Calculated properties

crystal & space group & case & functional & strain energy [meV atom⁻¹] & average in-plane normal stress (+ tensile, − compressive) [GPa] \\
\hline
ordered Ge₀.₂₅Si₀.₇₅ & Pmmn & +3% biaxial strain in the (001) plane, other dimensions held & GFN1-xTB (tight binding) & 20.25 & 4.310 \\
Mg2Zn3SSe4 & R3m & +0.8% biaxial strain in the (10-10) plane & r²SCAN+D3(BJ) & 0.969 & 0.836 \\